Computed values

HSE12s predicts that a film with its surfaces parallel to the (11-20) planes of TiAgIn (thickness ≈ 9 Å, Hg substituted for the outermost Ag) has a theoretical bandgap of 0.00 eV. LDA gives Hf3ZrSe8 (R-3m) (remark: doubtful: the gap is so narrow that the bands may be crossed or inverted) a theoretical bandgap of 0.13 eV. HISS predicts that ScCoC2 (P4/nmm, tetragonal) has a theoretical bandgap of 0.00 eV. r2SCAN+D4 predicts that a sheet of AgSb2F12 (P-1) (2 layers) has a theoretical bandgap of 0.00 eV. r2SCAN predicts that the (010) surface plane of Cd2HgSSe2 (Cmc21, orthorhombic) (11.0-Å-thick slab) has a theoretical bandgap of 1.28 eV. HSE06 predicts that the (010) surface plane of Ga5AlP4As2 (Cm, monoclinic) (11.7-Å-thick slab) has a theoretical bandgap of 1.71 eV. HSE06 predicts that the (10-10) surface plane of Ti5Ni7 (P-3m1, trigonal) (8.2-Å-thick slab) has a theoretical bandgap of 0.00 eV. MS-B86bl predicts that the (110) surface plane of AgInSn2 (P4/mmm, tetragonal) (11.7-Å-thick slab) has a theoretical bandgap of 0.00 eV. HISS gives Ti2TaBi (P4/mmm) a theoretical bandgap of 0.00 eV. HISS+SOC predicts that the (100) surface plane of PbClI (P4/nmm, tetragonal) (14.2-Å-thick slab) has a theoretical bandgap of 2.85 eV. PBEsol gives Hf3ZrTi4Al6 (Imm2, orthorhombic) a theoretical bandgap of 0.00 eV. PBEsol+U predicts that KLiZnO2 (C2/m, monoclinic) has a theoretical bandgap of 2.51 eV.